Simulation summary

1. m-HfO2, pair made of magnesium incorporated on the hafnium sublattice and sulfur incorporated on the oxygen sublattice, C1-symmetric defect at the 3-fold O site, q = +4: PBEsol at r²SCAN's lattice mean separation of the defect's sulfur atom from 2 neighbouring oxygen atoms 1.534 angstrom